DFT results

- Au₂Pd₂Sn in No. 139: optB88-vdW DOS within ~0.2 eV of E_F 0.386 states/eV per atom